DFT results

2H-tantalum disulfide (P6_3/mmc, No. 194) by optB88-vdW => DOS near E_F (about ±0.2 eV) 0.816 states/eV per atom